r2SCAN+U run on CrRhSbO6 in P4_2nm finished: density-of-states mass of conduction electrons = 8.5 m₀, CB effective density of states at 300 K = 6.2e+20 cm⁻³, energy distance to the next-lowest conduction band with the same spin orientation = 0.00 eV, opposite-spin CB edge relative to the overall CB minimum = 1.47 eV, hole effective mass = 2.3 m₀, mh* (DOS) = 4.0 m₀
r2SCAN meta-GGA run on MgNbRuAl in F-43m finished: density-of-states mass of conduction electrons = 0.72 m₀, CB effective density of states at 300 K = 1.5e+19 cm⁻³, energy offset of the second conduction band from the first = 0.77 eV, hole effective mass = 0.56 m₀, mh* (DOS) = 3.2 m₀, hole effective density of states (Nv) at 300 K = 1.4e+20 cm⁻³
r2SCAN+U run on Sr3CaV4O12 in P2/m finished: density-of-states mass of conduction electrons = 1.8 m₀, CB effective density of states at 300 K = 6.2e+19 cm⁻³, energy distance to the next-lowest conduction band with the same spin orientation = 0.66 eV, hole effective mass = 4.9 m₀, mh* (DOS) = 10 m₀, hole effective density of states (Nv) at 300 K = 8.4e+20 cm⁻³
r2SCAN+rVV10 run on CeHgBr6 in P-31m finished: density-of-states mass of conduction electrons = 31 m₀, CB effective density of states at 300 K = 4.4e+21 cm⁻³, energy offset of the second conduction band from the first = 0.12 eV, hole effective mass = 3.1 m₀, mh* (DOS) = 13 m₀, hole effective density of states (Nv) at 300 K = 1.2e+21 cm⁻³
r2SCAN+rVV10 run on Ba11P10 in Immm finished: density-of-states mass of conduction electrons = 2.2 m₀, CB effective density of states at 300 K = 8e+19 cm⁻³, energy offset of the second conduction band from the first = 0.41 eV, hole effective mass = 2.9 m₀, mh* (DOS) = 4.8 m₀, hole effective density of states (Nv) at 300 K = 2.6e+20 cm⁻³
r2SCAN+U run on Sr3Mn2ZrO9 in P-3m1 finished: density-of-states mass of conduction electrons = 5.1 m₀, CB effective density of states at 300 K = 2.9e+20 cm⁻³, energy distance to the next-lowest conduction band with the same spin orientation = 0.00 eV, hole effective mass = 2.1 m₀, mh* (DOS) = 3.4 m₀, hole effective density of states (Nv) at 300 K = 1.6e+20 cm⁻³
r2SCAN+rVV10 run on alpha-NaFeO2-type KBiSe2 finished: density-of-states mass of conduction electrons = 0.31 m₀, CB effective density of states at 300 K = 4.3e+18 cm⁻³, energy offset of the second conduction band from the first = 1.25 eV, hole effective mass = 1.5 m₀, mh* (DOS) = 11 m₀, hole effective density of states (Nv) at 300 K = 8.6e+20 cm⁻³
r2SCAN+rVV10 run on SrAg2SnSe2S2 in C2 finished: density-of-states mass of conduction electrons = 0.29 m₀, CB effective density of states at 300 K = 3.9e+18 cm⁻³, energy offset of the second conduction band from the first = 1.32 eV, hole effective mass = 0.40 m₀, mh* (DOS) = 0.43 m₀, hole effective density of states (Nv) at 300 K = 7.1e+18 cm⁻³
r2SCAN+rVV10 run on Rb4CdSb2 in R-3m finished: density-of-states mass of conduction electrons = 0.25 m₀, CB effective density of states at 300 K = 3.2e+18 cm⁻³, energy offset of the second conduction band from the first = 1.42 eV, hole effective mass = 3.0 m₀, mh* (DOS) = 8.6 m₀, hole effective density of states (Nv) at 300 K = 6.4e+20 cm⁻³
r2SCAN meta-GGA run on Sr2GaIrO6 in P2_1/c finished: density-of-states mass of conduction electrons = 2.4 m₀, CB effective density of states at 300 K = 9.2e+19 cm⁻³, energy distance to the next-lowest conduction band with the same spin orientation = 0.01 eV, hole effective mass = 5.2 m₀, mh* (DOS) = 5.7 m₀, hole effective density of states (Nv) at 300 K = 3.4e+20 cm⁻³
r2SCAN meta-GGA run on SrLa2O4 in Pnma finished: density-of-states mass of conduction electrons = 1.3 m₀, CB effective density of states at 300 K = 3.5e+19 cm⁻³, energy offset of the second conduction band from the first = 0.26 eV, hole effective mass = 5.6 m₀, mh* (DOS) = 10 m₀, hole effective density of states (Nv) at 300 K = 7.9e+20 cm⁻³
r2SCAN+U run on Ra2CoB6O12 in R-3 finished: density-of-states mass of conduction electrons = 21 m₀, CB effective density of states at 300 K = 2.4e+21 cm⁻³, energy distance to the next-lowest conduction band with the same spin orientation = 0.76 eV, opposite-spin CB edge relative to the overall CB minimum = 0.70 eV, hole effective mass = 14 m₀, mh* (DOS) = 7.0 m₀
r2SCAN+rVV10 run on Ra2CeS4 in Pbam finished: density-of-states mass of conduction electrons = 37 m₀, CB effective density of states at 300 K = 5.7e+21 cm⁻³, energy offset of the second conduction band from the first = 0.00 eV, hole effective mass = 3.1 m₀, mh* (DOS) = 3.8 m₀, hole effective density of states (Nv) at 300 K = 1.9e+20 cm⁻³
r2SCAN+U run on Mn9Fe4O24 in Cm finished: density-of-states mass of conduction electrons = 2.4 m₀, CB effective density of states at 300 K = 9.6e+19 cm⁻³, energy distance to the next-lowest conduction band with the same spin orientation = 0.10 eV, opposite-spin CB edge relative to the overall CB minimum = 0.07 eV, hole effective mass = 3.0 m₀, mh* (DOS) = 2.2 m₀
r2SCAN meta-GGA run on Cu2CdCl4 in P-42m finished: density-of-states mass of conduction electrons = 0.36 m₀, CB effective density of states at 300 K = 5.5e+18 cm⁻³, energy offset of the second conduction band from the first = 2.81 eV, hole effective mass = 3.8 m₀, mh* (DOS) = 6.4 m₀, hole effective density of states (Nv) at 300 K = 4.1e+20 cm⁻³
r2SCAN meta-GGA run on Ba3LaTa3O12 in R3m finished: density-of-states mass of conduction electrons = 5.9 m₀, CB effective density of states at 300 K = 3.6e+20 cm⁻³, energy offset of the second conduction band from the first = 0.00 eV, hole effective mass = 4.5 m₀, mh* (DOS) = 7.0 m₀, hole effective density of states (Nv) at 300 K = 4.7e+20 cm⁻³
r2SCAN meta-GGA run on Y2Ag2SeS3 in Cm finished: density-of-states mass of conduction electrons = 0.48 m₀, CB effective density of states at 300 K = 8.4e+18 cm⁻³, energy offset of the second conduction band from the first = 0.25 eV, hole effective mass = 0.66 m₀, mh* (DOS) = 0.64 m₀, hole effective density of states (Nv) at 300 K = 1.3e+19 cm⁻³
r2SCAN+rVV10 run on C28H40N2 in P-1 finished: density-of-states mass of conduction electrons = 13 m₀, CB effective density of states at 300 K = 1.2e+21 cm⁻³, energy offset of the second conduction band from the first = 1.47 eV, hole effective mass = 11 m₀, mh* (DOS) = 6.0 m₀, hole effective density of states (Nv) at 300 K = 3.7e+20 cm⁻³
r2SCAN meta-GGA run on Rb2BiSbO4 in C2 finished: density-of-states mass of conduction electrons = 1.0 m₀, CB effective density of states at 300 K = 2.6e+19 cm⁻³, energy offset of the second conduction band from the first = 1.19 eV, hole effective mass = 2.4 m₀, mh* (DOS) = 3.6 m₀, hole effective density of states (Nv) at 300 K = 1.7e+20 cm⁻³
r2SCAN meta-GGA run on PbBiO2I in Cmcm finished: density-of-states mass of conduction electrons = 0.41 m₀, CB effective density of states at 300 K = 6.5e+18 cm⁻³, energy offset of the second conduction band from the first = 0.03 eV, hole effective mass = 1.2 m₀, mh* (DOS) = 5.9 m₀, hole effective density of states (Nv) at 300 K = 3.6e+20 cm⁻³
r2SCAN+rVV10 run on TlAg2RuCl6 in R-3 finished: density-of-states mass of conduction electrons = 5.5 m₀, CB effective density of states at 300 K = 3.2e+20 cm⁻³, energy distance to the next-lowest conduction band with the same spin orientation = 1.34 eV, hole effective mass = 3.4 m₀, mh* (DOS) = 3.9 m₀, hole effective density of states (Nv) at 300 K = 1.9e+20 cm⁻³
r2SCAN meta-GGA run on CsRb3Cd2Ge2 in Pm finished: density-of-states mass of conduction electrons = 0.50 m₀, CB effective density of states at 300 K = 8.9e+18 cm⁻³, energy offset of the second conduction band from the first = 0.32 eV, hole effective mass = 1.8 m₀, mh* (DOS) = 2.8 m₀, hole effective density of states (Nv) at 300 K = 1.2e+20 cm⁻³
r2SCAN+rVV10 run on C10H6Cd2O10 in C2/c finished: density-of-states mass of conduction electrons = 3.8 m₀, CB effective density of states at 300 K = 1.8e+20 cm⁻³, energy offset of the second conduction band from the first = 0.30 eV, hole effective mass = 25 m₀, mh* (DOS) = 16 m₀, hole effective density of states (Nv) at 300 K = 1.7e+21 cm⁻³
r2SCAN+rVV10 run on C16H14IN3O2 in P1 finished: density-of-states mass of conduction electrons = 13 m₀, CB effective density of states at 300 K = 1.2e+21 cm⁻³, energy offset of the second conduction band from the first = 0.14 eV, hole effective mass = 7.9 m₀, mh* (DOS) = 7.0 m₀, hole effective density of states (Nv) at 300 K = 4.7e+20 cm⁻³